amorphous InGaZnO4 of low density (4.75 g/cm³), O atom (of a hydroxyl; neighbours In at 2.23 Å (which has 5 O), In at 2.26 Å (5 O), Zn at 2.37 Å (4 O); H at 0.966 Å; 0.97 Å from the defect) at interstitial H (charge +1; as a hydroxyl; nearest metals In at 2.7 Å, In at 2.8 Å, Zn at 2.9 Å, In at 3.2 Å and In at 3.6 Å)
functional: r²SCAN ΔSCF
remark: a learned potential made the glass; includes a lasting rearrangement of the glass; without the cell's charged background, about 0.2 eV higher per unit of positive charge
core-level O 1s binding-energy shift (relative to its element's mean in the defect-free film): 1.92 eV